Calculated properties

orthorhombic PbSnSe2 (space group Cmmm), (001) surface, 15.1 Å film; HSE06; theoretical bandgap: 0.68 eV
cubic Sr2FeRuO6 (space group Fm-3m); HSE06; theoretical bandgap: 1.46 eV
rhombohedral RuTlF6 (space group R-3m), (11-20) surface, 11.5 Å film; LDA; theoretical bandgap: 0.41 eV
NiZn2Al6 (space group P-62m), (10-10) surface, 11.9 Å film; HSE06; theoretical bandgap: 0.00 eV
tetragonal SrIr2In2 (space group P4/nmm), (100) surface, 6.7 Å film; r2SCAN+rVV10; theoretical bandgap: 0.00 eV
orthorhombic RbBeF3 (space group P212121), (001) surface, 12.5 Å film; HSE06; theoretical bandgap: 8.28 eV
tetragonal CaCo4Sn6 (space group I-42m); PBEsol+DMFT; theoretical bandgap: 0.00 eV
tetragonal MgCu2SiSe4 (space group I-42m), (100) surface, 11.3 Å film; HSE06; theoretical bandgap: 1.94 eV
Heusler ZrNi2Ga (space group Fm-3m); BEEF-vdW; theoretical bandgap: 0.00 eV; vs experiment: band gap 0 eV (L2_1 Heusler, a metal, no gap)
orthorhombic LaPdGe2 (space group Cmcm); HSE06; theoretical bandgap: 0.00 eV
monoclinic Sc6Sb5Te (space group C2/m), (010) surface, 18.5 Å film; HSE06; theoretical bandgap: 0.00 eV
Cs2Pb2STe2 (space group C2/m), (010) surface, 5.2 Å film; GAM; theoretical bandgap: 1.48 eV
rhombohedral LiCrSe2 (space group R-3m), (11-20) surface, 3.7 Å film; HSE06; theoretical bandgap: 0.00 eV
cubic HfTiMoCo (space group F-43m); MS-B86bl; theoretical bandgap: 0.00 eV
hexagonal BaAgBi (space group P-6m2), (11-20) surface, 4.9 Å film; HSE06; theoretical bandgap: 0.66 eV
CaPb4Te5 (space group I4/m); WC; theoretical bandgap: 1.11 eV